Calculated properties

When SrCu₃Zn (space group Imma, orthorhombic) is calculated with r²SCAN, the shear modulus is 25.1 GPa, the Young's modulus is 66.7 GPa, the Poisson ratio is 0.33, the density is 6.05 g/cm³, the hydrostatic bulk modulus is 64.6 GPa and the universal anisotropy index is 0.62.

When NH₄I (space group P4/nmm, tetragonal) is calculated with r2SCAN+rVV10, the formation energy is -0.50 eV per atom. In experiments on NH4I (Fm-3m), the formation enthalpy is -201.4 kJ/mol (298 K).

We ran r²SCAN on LiSrB3S6 (space group Cc) and found that its elastic constant (C11) is 62.3 GPa, its elastic constant (C12) is 22.9 GPa, its elastic constant (C13) is 16.3 GPa, its elastic constant (C22) is 54.4 GPa, its elastic constant (C23) is 15.6 GPa and its elastic constant (C33) is 27.2 GPa.

We ran r²SCAN on Ag₅Al₂ (space group C2/m, monoclinic) and found that its permittivity at 633 nm (ε1) is -12 and its permittivity at 633 nm (ε2) is 14.

We ran r2SCAN with spin–orbit coupling on C₁₀H₁₄N₂O₄ (space group P1̄, triclinic) and found that its valence spin splitting is 0.00 meV, its valence spin splitting coefficient α is 0.00 eV Å, its conduction spin splitting is 0.00 meV and its conduction spin splitting coefficient α is 0.00 eV Å.

We ran r2SCAN with spin–orbit coupling on Na₃LiH₄ (space group Cmmm, orthorhombic) and found that its valence spin splitting is 0.00 meV, its valence spin splitting coefficient α is 0.00 eV Å, its conduction spin splitting is 0.00 meV and its conduction spin splitting coefficient α is 0.00 eV Å.

We ran r²SCAN on BaY₂Ga₆ (space group P6/mmm, hexagonal) and found that its field gradient Vzz (Ga) is -2.62 ×10²¹ V/m², its field gradient's asymmetry (Ga) is 0.61, its quadrupole coupling size (Ga) is 10.8 MHz and its highest NQR line (Ga) is 5.75 MHz.

When RbTl₂PuF₆ (space group P2₁/c, monoclinic) is calculated with r²SCAN, the mean electron effective mass is 1.30 electron masses.

When ScMnGa₂ (space group Cmcm, orthorhombic) is calculated with r²SCAN, the elastic constant (C11) is 167 GPa, the elastic constant (C12) is 41.0 GPa, the elastic constant (C13) is 73.8 GPa, the elastic constant (C22) is 152 GPa, the elastic constant (C23) is 53.0 GPa and the elastic constant (C33) is 160 GPa.

We ran r2SCAN+rVV10 shifted to the HSE06 gap on Fr₂PaOCl₅ (space group I4mm, tetragonal) and found that its refractive index at long wavelengths is 1.71, its electronic permittivity is 2.93, its refractive index at 589 nm is 1.74, its birefringence at long wavelengths is 0.013, its birefringence at 589 nm is 0.011 and its Abbe number is 43.

When In₅Sn₃ (space group P4/mmm, tetragonal) is calculated with r²SCAN, the nearest neighbours (In–Sn) is 3.30 Å.

When PtAl₂ (space group Pnma, orthorhombic) is calculated with r²SCAN, the width of hyperbolic range is 0.00 eV and the mean interband ε2 from 800 to 2500 nm is 27.